Computed values

InBa₂TlS₄ (Ama2); r2SCAN+rVV10; volume per atom: 27.1 Å3/atom